- TiTa2Nb3 [No. 123]: CHGNet 0.3.0 (machine-learned potential) (remark: without LO-TO splitting) ω_max(Γ) 142 cm-1
- Sr2Zn2GeSn [No. 187]: MACE-MPA-0 (machine-learned potential) (remark: without LO-TO splitting) ω_max(Γ) 195 cm-1
- HfIn2Zn [No. 119]: HSE06 (remark: without LO-TO splitting) ω_max(Γ) 173 cm-1
- In2S2Se [No. 166]: vdW-DF-cx (remark: without LO-TO splitting) ω_max(Γ) 280 cm-1
- D03 triiron aluminide, (001) biaxial strain, ε = +2%: r²SCAN (remark: without LO-TO splitting) ω_max(Γ) 369 cm-1
- In3AlAs4 [No. 6]: r²SCAN (remark: without LO-TO splitting) ω_max(Γ) 339 cm-1
- LaLuY2O6 [No. 6], +1% [100] uniaxial strain, lateral dimensions fixed: r²SCAN (remark: without LO-TO splitting) ω_max(Γ) 582 cm-1
- Sb2S2Se [No. 166]: rVV10 (remark: without LO-TO splitting) ω_max(Γ) 258 cm-1